DFT results

Calculations on the band of the antisymmetric N-C stretch of CH3 bonded to N (2 modes per cell) at the reacting site after the step Al-O-H* + Hf(NMe2)4 → Al-O-Hf(NMe2)3* + HNMe2 (earlier: AlMe3 monomer binds at O-H and loses Me as CH4, then H2O replaces the grafted group's Me with OH, releasing CH4 (twice)) on α-cristobalite SiO$_2$(101) surface with 4.9 single silanol groups per nm² (slab model with a cell area of 1.6 nm²) with r²SCAN+rVV10 (remark: such values missed their lab check in r2SCAN+rVV10; the product may have lower forms) yield an ω$_{harm}$ (lowest mode of the band) of 1163 1/cm and a highest harmonic normal-mode frequency within the band of 1177 1/cm.